Calculated properties

According to PBE0-D3(BJ)//ωB97X-D3(BJ), the gas-phase protolysis Ru(C2H5)Cp(CO)2 + CH3OH → Ru(CH3O)Cp(CO)2 + C2H6 (remark: the same calculation in ωB97M-V missed its lab check on transition metals' reaction enthalpies) has a reaction enthalpy at 298 K of 13.9 kJ/mol.
According to r2SCAN+rVV10, one Li atom on free-standing monolayer 1H-WSe2 with a vacancy of one W and three of its Se neighbours (cut from the upper face) (remark: this method missed its lab check) has a binding energy (at its deepest site, against the free atom, positive if bound) of 2.65 eV, an energy relative to the free atom (at the transition state for passing through) of -2.40 eV, an energy relative to bulk Li (at its deepest site) of -1.02 eV, an energy relative to bulk Li (at the transition state for passing through) of -0.78 eV, an energy relative to an adatom on the pristine sheet (at its deepest site) of -1.45 eV and an energy relative to an adatom on the pristine sheet (at the transition state for passing through) of -1.20 eV.
At the rev-vdW-DF2 level, the reaction RuCl(CO)3* → RuCl(CO)2* + CO* on Ru(0001) (remark: this method missed its lab check; an earlier saddle may be higher) shows an activation barrier from the adsorbed reactant of 0.58 eV.
At the HSE06-D3(BJ)//r2SCAN+rVV10 level, the reaction O-H* + Ru(chd)(CO)3 → O-Ru(CO)3(chd·H)* (Ru(chd)(CO)3 = tricarbonyl(1,3-cyclohexadiene)ruthenium) at a full inhibitor layer of butylphosphonic acid (bound by BuPO3H2 + OH* → PC4H10O3* + H2O; 0.7 per nm²) on methylated amorphous SiO2 as a model for SiOCH, with 2.8 Si–CH3 nm⁻² and 1.4 OH nm⁻² (1.45 nm² surface unit cell) (remark: not checked against measurements; a higher saddle may lie on the way; an unconfirmed saddle; one patch of a glass that a learned potential made; the slab may have a lower form) shows a transition-state energy (relative to the separated reactants) of 2.55 eV, an activation barrier (from the adsorbed state) of 3.30 eV and a shift of the transition-state energy by the inhibitor (inhibited less uninhibited surface, each at its best site) of 1.96 eV.
According to PBEsol + Boltzmann transport with a constant mean free path, cubic Pd3In [Pm-3m] (cell and coordinates from the r²SCAN meta-GGA) (remark: the same calculation in r2SCAN missed its lab check; the mean Hall coefficient's sign depends on the scattering that is assumed) has an ordinary weak-field Hall coefficient at 295 K (negative if electron-like) of 0.916 ×10⁻¹⁰ m³/C.
According to PBE0-D3(BJ)//ωB97X-D3(BJ), the gas-phase ion-pair formation e⁻ + Ti(NHMe)(OMe)3 → Ti(OMe)3⁻ + NHMe⁺ (rearranged) + e⁻ (remark: not checked against measurements) has a thermochemical threshold energy at 0 K of 9.25 eV.
At the r2SCAN+rVV10 level, orthorhombic Pca2₁ HfO2 ((001) layer biaxially strained by 0%) shows an effective coordination number of Hf of 6.8, a mean bond length of Hf of 2.132 Å, an effective coordination number of O of 3.4 and a mean bond length of O of 2.131 Å.
At the PBEsol + SOC + Boltzmann transport level, Al5W(10-10) (P6322 phase) with a clean, flat Al-terminated surface (primitive in-plane cell) (remark: the same calculation in r2SCAN missed its lab check on pure metals) shows a diffuseness 1 - p of electron scattering (share of drift momentum lost, 0 if specular) of 0.447, an added resistivity times thickness per surface of a thick film (averaged over current directions) of 24.98 μΩ cm nm, an added resistivity times thickness per surface of a thick film (current along [1-210]) of 11.60 μΩ cm nm, an added resistivity times thickness per surface of a thick film (current along [0001]) of 38.43 μΩ cm nm, a diffuseness 1 - p of electron scattering (share of drift momentum lost, 0 if specular) (before relaxation) of 0.459 and an added resistivity times thickness per surface of a thick film (if it were fully diffuse) of 55.88 μΩ cm nm.
According to ωB97M-V//PBE0-D3(BJ), the gas-phase reaction GeH3(hmds) → GeH2 + SiMe3(NHSiMe3) (hmds: bis(trimethylsilyl)amido) (remark: not checked against measurements) has a reaction enthalpy at 298 K of 147.7 kJ/mol, a Gibbs energy of reaction at 298 K and 1 bar of 96 kJ/mol, a Gibbs energy of reaction at 500 K and 1 bar of 61 kJ/mol and a Gibbs energy of reaction at 700 K and 1 bar of 26 kJ/mol.
According to PBEsol ΔSCF on r2SCAN+rVV10 geometries, an N atom (bonded to 2 C and Ta; N-C 1.44 Å, N-Ta 2.06 Å) of intact adsorbed Ta(NMe2)5 on clean TiN(100) (surface coverage 0.86 nm⁻²) (remark: its lab check passed, but had no case like this; the hole is probably overscreened in this small cell; a charge-transfer final state, so the main line may lie higher) has a core-level N 1s binding energy (from the Fermi level, calibrated to one measured line) of 398.49 eV and a core-level N 1s binding-energy shift (relative to the substrate's own line) of 1.05 eV.
According to DFT-LDA, wz-AlN:Zn,Ti with 16.7% Zn and 16.7% Ti as percentages of all cation sites ((0001)-oriented film at +3% biaxial strain, single Al32Zn8Ti8N48 special quasirandom structure) (remark: the same calculation in r2SCAN+rVV10 missed its lab check) has an electromechanical coupling kt² of 26.1 %.
According to optB86b-vdW on r2SCAN geometries, the point defect Mo_Al in cubic Al3Sc [Pm-3m] (rich limits from the elemental reference phases or the onset of spontaneous vacancy formation, neglecting secondary compound phases) (remark: not checked against measurements) has a solution energy (Al-rich, Mo from bulk Mo) of 0.90 eV and a solution energy (Sc-rich, Mo from bulk Mo) of 0.26 eV.
According to rev-vdW-DF2 on r2SCAN+rVV10 geometries, one Pd atom on free-standing monolayer h-BN with a V_B + 3 O complex (single B vacancy, 3 rim atoms replaced by O) (remark: not checked against measurements) has a barrier to pass through the sheet from where it lands of 2.25 eV.
According to HSE, H on S's site in free-standing monolayer 1T-PtS2 (remark: such sites, shapes and spins missed their lab check) has a distance from the H atom to its nearest neighbour, Pt (charge -1) of 1.56 Å and a Bader charge of the H atom (charge -1) of -0.03 e.
According to ωB97X-D3(BJ), the transition state of the gas-phase ligand exchange MoO2Cl2 + Al(C2H5)3 → MoO2(C2H5)Cl + Al(C2H5)2Cl (singlet path) has a magnitude of the imaginary frequency of 73 cm-1, a O-Al distance (additional bond between the two reactants) of 2.02 Å, a O-Al Mayer bond order (additional bond between the two reactants) of 0.34 and a total Hirshfeld charge on the first reactant's atoms of 0.21 e.
At the r2SCAN+rVV10 level, α-PbO2-type TiO2 with 1 Ca substituted for Ti and 1 O vacancy per 8 formula units (stress-free P1 structure, lowest-energy arrangement identified) (remark: not checked against measurements; the α-PbO2-type cell is partly reconstructed; the α-PbO2-type cell's phonons weren't tested) shows a mean bond length of Ca of 2.374 Å, an effective coordination number of Ca of 6.3, a mean bond length of Ti of 1.925 Å and an effective coordination number of Ti of 5.2.
At the r²SCAN level, wurtzite ZnO with Mg on 50% of the cation sites, with the dopants filling whole columns along c (stress-free, Zn24Mg24O48 cell, single domain) (remark: not checked against measurements) shows a piezoelectric constant e33 of 1.45 C/m², a piezoelectric constant e31 of -0.63 C/m², a piezoelectric constant e15 of -0.45 C/m² and a piezoelectric constant e31,f of a clamped film of -1.43 C/m².
According to r²SCAN, a Zn atom (bonded to 5 O; 3.74 Å from the defect) at interstitial H (charge -1; as a hydroxyl; nearest metals Zn at 2.6 Å, In at 2.6 Å, In at 2.7 Å, Ga at 3.0 Å and In at 3.4 Å) in amorphous InGaZnO4 (cooled at 270 K/ps) (remark: not checked against measurements; a learned potential made the glass; metals trap two of the electrons, and in HSE06 such forms are almost never as stable as charge +1; without the cell's charged background, about 0.2 eV higher per unit of positive charge; with the core hole its sign may differ) has an initial-state Zn 1s binding-energy shift (relative to its element's mean in the defect-free film) of 0.01 eV and an initial-state Zn 1s binding-energy shift (relative to the same atom without the defect) of 0.20 eV.
According to r2SCAN-D4//ωB97X-D3(BJ), the gas-phase dissociation (SiMeCl2)2 → CH3SiCl2SiCl2 + CH3 (parent molecule: 1,1,2,2-tetrachloro-1,2-dimethyldisilane) (remark: not checked against measurements) has a bond dissociation energy at 0 K of 3.51 eV.
At the RPBE ΔSCF on r2SCAN+rVV10 geometries level, a Cl atom (in Cl5W; bonded to W) of reacted WCl6 (split into Cl5W (on Rh) and Cl (on Rh)) on bare Rh(111) slab (surface coverage 1.01 nm⁻²) (remark: its lab check passed, but had no case like this; other products may be lower; a charge-transfer final state, so the main line may lie higher) shows a core-level Cl 2p3/2 binding energy (from the Fermi level, calibrated to one measured line) of 197.74 eV.
At the LAK on r2SCAN geometries level, a Zn atom (bonded to 4 O; 2.50 Å from the defect) at interstitial H (charge +1; as a hydroxyl; nearest metals Zn at 2.5 Å, Zn at 2.6 Å, In at 2.7 Å, In at 2.8 Å and Ga at 2.9 Å) in a-InGaZnO (In:Ga:Zn = 1:1:2) (remark: such values missed their lab check; a learned potential made the glass; includes a lasting rearrangement of the glass) shows a quadrupole coupling C_Q of ⁶⁷Zn of -21.3 MHz.
According to harmonic transition-state theory on rev-vdW-DF2, the reaction Ta(CH3O)2(NH)* → Ta(CH3O)(NH)* + CH3O* on N-terminated ε-TaN(10-11) (remark: this method missed its lab check on barriers; an earlier saddle may be higher) has a log10 of the forward rate constant in s⁻¹ (200 °C) of 1.0, a log10 of the forward rate constant in s⁻¹ (300 °C) of 3.2, a log10 of the forward rate constant in s⁻¹ (400 °C) of 4.7 and a log10 of the backward rate constant in s⁻¹ (300 °C, per site at unit coverages) of 4.0.
According to ωB97M-V/SMD//B3LYP-D4 with no outer waters and a literature proton hydration energy, the aqueous half-reaction [Co(H2O)6]³⁺ + e⁻ ⇌ [Co(H2O)6]²⁺ (remark: this method missed its lab check; the method's mean absolute error on like measurements is 0.49 V) has a standard reduction potential vs SHE of 2.90 V.
According to RPBE//r2SCAN+rVV10, initially bare NiAl(110), after adsorbing 13.0 N per nm² (0.92 nm² cell) (remark: a rebuilt layer, which a real surface needn't reach; r2SCAN+rVV10 missed its lab check on level shifts) has a work function of 4.15 eV and a change in work function from the unmodified surface of -0.47 eV.